When NbMn (Pm-3m) is calculated with r2SCAN, the bulk modulus is 232 GPa. We ran r2SCAN on AgPd(BF4)F2 (P1) and found that its nearest neighbours (B–F) is 1.37 Å, its nearest neighbours (Pd–F) is 1.91 Å and its nearest neighbours (Ag–F) is 2.27 Å. We ran r2SCAN on MoNiRu2 (P4/mmm) and found that its electrons per atom (filled shells, Mo 4d) is 5.1, its band centre from the Fermi level (filled shells, Mo 4d) is -3.53 eV, its electrons per atom (filled shells, Ni 3d) is 8.7, its band centre from the Fermi level (filled shells, Ni 3d) is -2.40 eV, its electrons per atom (filled shells, Ru 4d) is 7.2 and its band centre from the Fermi level (filled shells, Ru 4d) is -3.21 eV. We ran r2SCAN on YCrSi2 (Cmcm) and found that its states at the Fermi level per eV per atom of its element (Y 4d) is 0.21, its states at the Fermi level per eV per atom of its element (Cr 3d) is 0.46 and its states at the Fermi level per eV per atom of its element (Si 3p) is 0.14. We ran r2SCAN on Sc7C5 (C2/m) and found that its reflectance (450 nm) is 40 %, its reflectance (550 nm) is 40 %, its reflectance (633 nm) is 40 % and its reflectance (650 nm) is 40 %. We ran r2SCAN on Ca2ScHfAs4 (P2/m) and found that its states at the Fermi level is 0.28 per eV per atom. When orthorhombic triiron boride (Pnma) is calculated with r2SCAN, the resistivity times mean free path along worst axis is 15.7 ×10⁻¹⁶ Ω m² and the spin polarisation of current is 69 %. When LaCu2Zn (Pnma) is calculated with r2SCAN, the field gradient Vzz (La) is 10.0 ×10²¹ V/m², the field gradient's asymmetry (La) is 0.80, the quadrupole coupling size (La) is 50.0 MHz, the highest NQR line (La) is 9.99 MHz, the field gradient Vzz (Zn) is -3.27 ×10²¹ V/m² and the field gradient's asymmetry (Zn) is 0.51. We ran r2SCAN shifted to the HSE06 gap on K5Tl3O (Cmcm) and found that its refractive index at long wavelengths is 3.87, its electronic permittivity is 15.0, its refractive index at 589 nm is 2.67, its birefringence at long wavelengths is 1.005, its birefringence at 589 nm is 1.300 and its onset of direct absorption at 1 per μm is 0.71 eV. We ran r2SCAN on SrIr4Ga2Ge4 (I-42m) and found that its mean Bader charge (Sr) is 1.40 e, its mean Bader charge (Ir) is -1.01 e, its mean Bader charge (Ga) is 0.56 e and its mean Bader charge (Ge) is 0.38 e. When Sr4Ni (Pm-3m) is calculated with r2SCAN, the formation energy is 0.0 eV per atom. When Ti2RhPd2 (Cmcm) is calculated with r2SCAN, the interband ε2 (3 eV) is 26 and the interband ε2 (5 eV) is 10.